HSE06 on r2SCAN geometries predicts that a Ga atom (neighbours O at 1.88, 1.90, 1.98, 1.98 and 2.01 Å; nearest metal Ga at 2.88 Å; 4.74 Å from the defect) at an O vacancy holding one H (charge 0; as H on metal; the missing O was bonded to 3 Ga; nearest metals Ga at 1.9 Å, Ga at 1.9 Å, Ga at 2.0 Å, Ga at 3.1 Å and Ga at 3.6 Å) in amorphous In-Ga mixed oxide with a molar In-to-Ga ratio of 1:5 (remark: a learned potential made the glass; this form is never the stable one in HSE06) has a s-orbital spin population in the atom's PAW sphere of 0.002 electrons, a n_p↑ − n_p↓ within the atomic PAW sphere of 0.001 electrons and a d-projected spin population within the atomic PAW sphere of 0.000 electrons.

ωB97M-V/SMD//B3LYP-D4 gives Si–O bond cleavage by aqueous F⁻ in the low-k organosilicate cluster model Si(CH₃)₂(OH)-OSi(OH)₃ (explicit solvation by 3 extra waters, 1 molar etchant, direct channel, not via an adduct) (remark: this method missed its lab check; the change with temperature is unreliable; a lower path may exist) an activation free energy at 80 °C (largest rise from the reactants or any earlier minimum) of 111.8 kJ mol⁻¹ and a log10 of the Eyring rate constant per bond (s⁻¹) at 80 °C and 1 M etchant of -3.7.